## Bi3P (R3m)
r2SCAN+rVV10 results
computed fundamental gap including spin–orbit effects: 0.00 eV

## PrRuSn (Pnma), (1 0 1) face, outermost layer Pr, subsurface Sn, Pr and Ru
r2SCAN results
workfunction: 2.98 eV

## thortveitite-type scandium pyrogermanate, missing O atom (V_{O}), Wyckoff position 2c at (0, 0, 0.5), growth conditions giving the defect its lowest formation energy
r2SCAN with HSE06 band edges results
remark: further charges may be stable; The perfect crystal gains by a distortion that a defect or a carrier set off in another calculation, so it is probably unstable at 0 K, and these numbers are for the undistorted form
energy of formation for net charge +2 with the electron chemical potential at the VBM: -5.88 eV
energy of formation for net charge 0 with the electron chemical potential at the VBM: 0.19 eV

## K2MgH4 (I4/mmm)
r2SCAN with HSE06 band edges results
p-type limit of EF − EV: 1.99 eV
n-type doping limit (E_CBM − EF): 0.32 eV

## Ni2P2O7 (C2/m), (110) surface, ending in 2 O over Ni, from the bulk band edges
HSE06 results
ionization potential: 8.51 eV

## LaIrIn2 (Cmcm), dilute limit of Si doping
r2SCAN results
remark: it replaces In
solution energy E_sol at solute saturation: 1.17 eV
relaxation volume ΔV_rel: -6.5 Å³ per solute atom

## Sr3Ir4Sn4 (I-43m), (2 1 1) face, outermost layer SrIrSn, subsurface 2 Ir
r2SCAN results
workfunction: 2.92 eV

## tungstenite (tungsten disulfide) (P6_3/mmc), C substitutional on S next to a C substitutional on S (C_{S}–C_{S})
HSE06 results
(-/0) thermodynamic transition level above the valence band edge: 0.36 eV
(-/0) thermodynamic transition level below the conduction band edge: 1.15 eV
(2-/-) thermodynamic transition level above the valence band edge: 0.91 eV
(2-/-) thermodynamic transition level below the conduction band edge: 0.60 eV

## Sc6WO12 (R-3), W-on-Sc antisite defect (W_{Sc})
HSE06 results
(2+/3+) thermodynamic transition level above the valence band edge: 3.27 eV
(2+/3+) thermodynamic transition level below the conduction band edge: 1.39 eV
(+/2+) thermodynamic transition level above the valence band edge: 3.53 eV
(+/2+) thermodynamic transition level below the conduction band edge: 1.13 eV
(0/+) thermodynamic transition level above the valence band edge: 3.66 eV
(0/+) thermodynamic transition level below the conduction band edge: 1.00 eV

## Sr3SnS4 (I4/mmm), (1 0 1) face, outermost layer half a layer of SnS, subsurface SrS, from the bulk band edges
HSE06 results
ionization potential: 4.43 eV

## Sr3Al2Bi4 (C2/c), (1 0 0) face, outermost layer half a layer of Sr, subsurface Bi
r2SCAN+rVV10 results
surface energy: 0.57 J/m^2

## TcSbO2F8 (P2_1/c), (1 0 -1) face, outermost layer 2 F, subsurface F, from the bulk band edges
r2SCAN+rVV10 results
ionization potential: 10.51 eV